Calculated properties

Q: What does ωB97M-V/SMD//B3LYP-D4 give for the first TS on the Ti–O cleavage pathway for attack of HF together with H3O⁺ on the TiO2 model cluster Ti(OH)F2-OTi(OH)3 in water (3 further explicit waters, etchant at 1 mol/L, its parts already together, a path on which the metal first binds the new group; at this point: Ti-F forms and H transfer)?
A: The bond order (Wiberg) of the Ti–O linkage to the departing fragment is 0.91, the q_IAO(central Ti) is 1.58 e, the leaving-oxygen IAO charge is -0.66 e and the Wiberg index of the developing Ti···F bond is 0.03.